First-principles data

Compound & Case & Method & Remark & Result \\
\hline
AlH2* → AlH* + H* on Mo(110) & - & r²SCAN+rVV10//rev-vdW-DF2 & the same calculation in rev-vdW-DF2 missed its lab check; no saddle, as the path falls straight to the products; the top lies below the separated reactants or products & energy barrier of the proposed pathway from the adsorbed reactant -0.07 eV \\
wurtzite Al0.75Sc0.25N doped with Ti (12.5% of cation sites), charge-compensated by cation vacancies (4.17% of cation sites) & σ = 0, monodomain, single SQS configuration, Al28Sc12Ti6N48 & r²SCAN+rVV10 & not checked against measurements & C11 296 GPa; C12 162 GPa; C13 128 GPa; C33 157 GPa; C44 113 GPa \\
a single Cu adatom on Cu(100) with Mo in a quarter of its top layer & - & DFT (PBEsol) & not checked against measurements; the added element's arrangement is assumed & E_d (hopping, easiest direction) 0.559 eV; E_a for exchange with a surface atom 0.833 eV \\
surface formed by adsorbing HCl on bare GaN(10-10) at an areal density of 9.1 nm⁻² & reaction HCl(g) → HCl(surface, split or whole), 0.99 nm^2 surface supercell & RPA@PBEsol//r²SCAN+rVV10 & not checked against measurements; a rebuilt layer, which a real surface needn't reach & integral reaction energy at this coverage, averaged from zero coverage -2.03 eV \\
low quartz (silicon dioxide) & Sn_Si-F_O pair, charge 0, spin 1/2, about C1 symmetry, nucleus: Si with 4 O at 1.59 to 1.62 Å, 3.31 Å from the atom with the most spin & r²SCAN on HSE06 geometries & - & atomic spin population (Voronoi partitioning) 0.005 electrons \\
gas-phase dissociative ionization e⁻ + InMePh → InPh⁺ + CH3 + 2 e⁻ & - & CCSD(T)//ωB97X-D3(BJ) & not checked against measurements & reaction threshold energy from thermochemistry at 0 K 8.42 eV \\
CoSi2(111) (bare, Si-Co-Si termination) & surface Si atom (bonded to 3 Co and 3 Si, and to O of the adsorbate; 0.1 Å above the adsorbate-free surface's top heavy atom; one of 2 alike) beside intact adsorbed O2, adsorbed at an areal density of 0.91/nm² & r²SCAN ΔSCF on r²SCAN+rVV10 geometries & its lab check passed, but had no case like this; at best metastable, as a reacted form is lower; a bond of the surface opens & Fermi-referenced Si 2p3/2 XPS binding energy calibrated to a single measured peak 99.37 eV; Si 2p3/2 binding energy shift relative to the substrate peak -0.02 eV; Si 2p3/2 initial-state shift vs. the substrate line -0.13 eV; final-state component of the Si 2p3/2 CLS (referenced to the substrate line) 0.11 eV \\
the reaction AlH3(N(CH3)3)* → AlH3* + N(CH3)3* on Al/Ni-terminated NiAl(110) precovered with 2.4 acac per nm² & 1.64 nm² cell, acac: acetylacetonate & harmonic transition-state theory on rev-vdW-DF2 & this method missed its lab check on clean surfaces' barriers; may be too fast, as any rise to the separated fragments isn't counted & 200 °C forward rate constant, log10(k/s⁻¹) 9.0; 300 °C forward rate constant, log10(k/s⁻¹) 9.8; 400 °C forward rate constant, log10(k/s⁻¹) 10.4; log10 of the probability of reaction per impinging gas molecule at 300 °C, provided the layer does not block it 0.0 \\